Compound & Symmetry & System & Functional & Calculated band gap [eV] \\
\hline
Sr2ZrSnO6 & P21/c & (010) surface, 8.7 Å film & HISS & 4.95 \\
ordered MoSSe0.5Te0.5 & No. 12 & two-dimensional structure, 2 layers & HSE06+D3 & 1.77 \\
Ca1 O2 (001) & No. 71 & 6.8 Å film & DFT-r2SCAN & 2.09 \\
Al5PSbAs3 & Cm & - & HSE06@PBE & 1.35 \\